DFT results

formula; symmetry; functional; result
Rb2CuICl3; Aea2; r2SCAN+rVV10; unsigned on-site spin magnetic moment (Cu, w/ SOC) 0.53 Bohr magnetons
BiInAl2S6; C2/c; r2SCAN; elastic modulus c46 4.7 GPa
Ti2Pd8Sb; C2/m; r2SCAN; "interband contribution to ε_2 at 3 eV 19; interband contribution to ε_2 at 5 eV 7.1"
LuAl(BO3)2; R-3; r2SCAN shifted to the HSE06 gap; "threshold energy for direct absorption of 1 per micrometer 7.91 eV; calculated offset of the absorption onset above the band gap 0.13 eV; threshold energy for direct absorption of 10 per micrometer 8.32 eV; direct-transition absorption coefficient α(589 nm) 0.00 per μm; ideal solar cell efficiency for a 0.5 μm thick absorber with direct absorption only 0.0 %"